Computed values

1. laurite (ruthenium(IV) sulfide), (110)-oriented surface, top layer S, then Ru2S2: r2SCAN meta-GGA occupied surface-state energy relative to the VBM 0.42 eV, depth of empty surface states below the conduction band minimum 0.28 eV, azimuthally averaged tensile surface stress 0.1 N/m
2. Ca2O16Ti7 (R-3, rhombohedral), (02-21)-oriented surface, top layer O, then 3 O and Ti: r2SCAN meta-GGA occupied surface-state energy relative to the VBM 0.17 eV, azimuthally averaged tensile surface stress 1.0 N/m
3. trigonal yttrium oxide fluoride, (10-11)-oriented surface, top layer F, then Y: r2SCAN meta-GGA occupied surface-state energy relative to the VBM 0.21 eV, azimuthally averaged tensile surface stress 1.4 N/m
4. O12ReTm6 (R-3, rhombohedral), (21-34)-oriented surface, top layer O (out of O12ReTm6), then Tm6ReO11 (out of O12ReTm6) and O12ReTm6: r2SCAN meta-GGA (remark: 4f levels left out) occupied surface-state energy relative to the VBM 0.32 eV, azimuthally averaged tensile surface stress 0.2 N/m
5. B2FeInO6 (R-3, rhombohedral), (01-12)-oriented surface, top layer a half layer of B2O2, then 2 O: r2SCAN+U occupied surface-state energy relative to the VBM 0.15 eV, azimuthally averaged tensile surface stress 1.2 N/m
6. Ba2CaTe3 (P-3m1), (10-10) surface, ending in Te (out of BaTe) over Ba (out of BaTe) and CaTe: r2SCAN+rVV10 occupied surface-state energy relative to the VBM 0.99 eV, azimuthally averaged tensile surface stress -0.4 N/m
7. Ba3MgO6Pt (R-3c, rhombohedral), (11-20)-oriented surface, top layer 2 Ba, then 2 O: r2SCAN meta-GGA occupied surface-state energy relative to the VBM 0.18 eV, azimuthally averaged tensile surface stress 1.9 N/m
8. MnSc2Se4 (Fd-3m), (111) surface, ending in half a plane of Sc over Mn: r2SCAN meta-GGA occupied surface-state energy relative to the VBM 0.43 eV, azimuthally averaged tensile surface stress 0.3 N/m
9. ordered Mg0.4Cd0.6Te0.2S0.8 (I-4m2, tetragonal), (100)-oriented surface, top layer Mg2Cd3TeS4, then Mg2Cd3TeS4: r2SCAN+rVV10 occupied surface-state energy relative to the VBM 0.12 eV, azimuthally averaged tensile surface stress 0.1 N/m
10. F6MgV (P-1, triclinic), (101)-oriented surface, top layer F, then 2 F: r2SCAN+U occupied surface-state energy relative to the VBM 0.27 eV, azimuthally averaged tensile surface stress 0.1 N/m
11. B8La9Na3O27 (P-62m, hexagonal), (10-12)-oriented surface, top layer O (out of O2B), then a half layer of O, LaO, OB (out of O2B) and NaLaO4B2: r2SCAN meta-GGA occupied surface-state energy relative to the VBM 0.27 eV, depth of empty surface states below the conduction band minimum 0.51 eV, azimuthally averaged tensile surface stress 0.3 N/m
12. ordered Ba0.5Ca0.5CO3 (P2_1/m, monoclinic), (001)-oriented surface, top layer O, then C: r2SCAN meta-GGA occupied surface-state energy relative to the VBM 0.95 eV, azimuthally averaged tensile surface stress -0.7 N/m
13. VS (vanadium(II) sulfide) (P6_3/mmc, hexagonal), (10-12)-oriented surface, top layer S, then 2 V: r2SCAN meta-GGA occupied surface-state energy relative to the VBM 0.16 eV, depth of empty surface states below the conduction band minimum 0.44 eV, azimuthally averaged tensile surface stress 1.5 N/m
14. double perovskite Ca2MnO6W, (010)-oriented surface, top layer O, then O: r2SCAN+U occupied surface-state energy relative to the VBM 0.26 eV, azimuthally averaged tensile surface stress 0.5 N/m
15. Br2Li5N (Immm, orthorhombic), (100)-oriented surface, top layer Br2Li5N, then Br2Li5N: r2SCAN meta-GGA occupied surface-state energy relative to the VBM 0.55 eV, depth of empty surface states below the conduction band minimum 0.22 eV, azimuthally averaged tensile surface stress 0.3 N/m
16. BaCuScSeS2 (Cmcm), (100) surface, ending in BaCuScSeS2 over BaCuScSeS2: r2SCAN meta-GGA occupied surface-state energy relative to the VBM 0.12 eV, depth of empty surface states below the conduction band minimum 0.11 eV, azimuthally averaged tensile surface stress 0.9 N/m